First-principles data

DFT (r2SCAN) predicts that hexagonal HfWN$_2$ [P$\bar{6}$m2] has a formation energy of -1.01 eV atom⁻¹. SCAN predicts that monoclinic W$_3$MoSe$_4$Te$_3$S [Pm] (remark: doubtful: it includes the strain energy of another functional's geometry) has a formation energy of -0.38 eV atom⁻¹. DFT (LDA) predicts that rhombohedral Al$_2$PAs [R3m] (remark: doubtful: it includes the strain energy of another functional's geometry) has a formation energy of -0.55 eV atom⁻¹. PET-OMat-S (machine-learned potential) gives rhombohedral magnesium silicon nitride (MgSiN$_2$) [R$\bar{3}$m] a formation energy of -0.95 eV atom⁻¹. r2SCAN+rVV10 gives monoclinic PdNi$_7$Ge$_4$Si$_4$ [Pm] (remark: doubtful: it includes the strain energy of another functional's geometry) a formation energy of -0.38 eV atom⁻¹. SevenNet-0 (machine-learned potential) predicts that hexagonal silicon carbide (SiC) [P$\bar{6}$m2] (remark: doubtful: it includes the strain energy of another functional's geometry) has a formation energy of 0.45 eV atom⁻¹. In the lab, SiC (β, cubic, F-43m) shows a formation enthalpy of -65.3 kJ/mol (298 K). r2SCAN+D3(BJ) predicts that monoclinic In$_8$Se$_7$S [Pm] has a formation energy of -0.67 eV atom⁻¹. MACE-MPA-0 (machine-learned potential) predicts that monoclinic In$_3$Al$_2$GaP$_2$As$_4$ [C2] has a formation energy of -0.34 eV atom⁻¹. DFT-PBEsol gives Sn2Ge4TeSe5 [P1] a formation energy of -0.27 eV atom⁻¹. DFT-PBEsol gives monoclinic Sc$_3$In$_2$N$_5$ [C2/m] a formation energy of -1.16 eV atom⁻¹. DFT-PBEsol gives rhombohedral In$_2$GaAl$_2$As$_5$ [R3m] a formation energy of -0.29 eV atom⁻¹. DFT (LDA) gives monoclinic Hf$_2$V$_2$CN$_3$ [C2/m] (remark: doubtful: it includes the strain energy of another functional's geometry) a formation energy of -1.65 eV atom⁻¹. DFT-PBE predicts that orthorhombic W$_3$MoSi$_8$ [Immm] has a formation energy of -0.38 eV atom⁻¹. SevenNet-0 (machine-learned potential) gives monoclinic CdZnSe$_2$ [Cm] a formation energy of -0.66 eV atom⁻¹. PBE+D3(BJ) predicts that monoclinic Sn$_4$S$_2$TeSe$_5$ [Pm] has a formation energy of -0.36 eV atom⁻¹. DFT-PBEsol predicts that hexagonal Ir$_3$Pt [P6$_3$/mmc] has a formation energy of 0.17 eV atom⁻¹. DFT (r2SCAN) predicts that trigonal Sn$_2$GeSi [P3m1] has a formation energy of 0.21 eV atom⁻¹. DFT-PBEsol predicts that Hf3Zr3SiC2N3 [Cm] has a formation energy of -1.26 eV atom⁻¹. PET-OMat-S (machine-learned potential) gives orthorhombic TiGaSb [Fdd2] a formation energy of -0.33 eV atom⁻¹. optB88-vdW gives a 2D sheet of monoclinic TaMoS$_4$ [Cm] (layer number N = 1) a formation energy of -1.10 eV atom⁻¹. PBE+D4 gives a sheet of rhombohedral Sb2Se3 [R-3m] (1 layer) a formation energy of -0.20 eV atom⁻¹. DFT-PBEsol predicts that trigonal Ge$_3$As$_4$ [P31c] has a formation energy of 0.13 eV atom⁻¹. DFT (LDA) gives tetragonal LaGe$_2$NbO$_8$ [I$\bar{4}$m2] a formation energy of -2.55 eV atom⁻¹. PET-MAD-S 1.6+D3(BJ) (machine-learned potential) predicts that Ga3Te2Se [C2/m] has a formation energy of -0.50 eV atom⁻¹. DFT-PBEsol gives Na6AsPS8 [P-4] a formation energy of -0.84 eV atom⁻¹. DFT-PBE gives LaAlGe [I41md] a formation energy of -0.72 eV atom⁻¹. SevenNet-0 (machine-learned potential) predicts that tetragonal Zn$_4$ZrP$_2$As$_2$ [P4/mmm] has a formation energy of -0.30 eV atom⁻¹. PBE+D3(BJ) gives trigonal PtSSe [P$\bar{3}$m1] a formation energy of -0.40 eV atom⁻¹. r2SCAN+rVV10 predicts that rhombohedral BiGaO$_3$ [R3c] has a formation energy of -1.73 eV atom⁻¹. DFT-PBEsol gives double perovskite K$_2$NaAlH$_6$ a formation energy of -0.27 eV atom⁻¹. DFT (r2SCAN) gives tetragonal HfTiN$_2$ [P4/mmm] a formation energy of -1.97 eV atom⁻¹. MACE-MPA-0 (machine-learned potential) gives orthorhombic HZO (HfZrO$_4$) [Pmmn] a formation energy of -3.59 eV atom⁻¹.